First-principles data

Within r²SCAN+rVV10, Ti3Cd3O (Fd-3m) is found to have a magnetic moment of 0.00 μB per atom.
Ag1 N48 W23 (C2) was studied in r²SCAN (remark: the magnetic order is undecided), where its magnetic moment equals 0.04 μB per atom.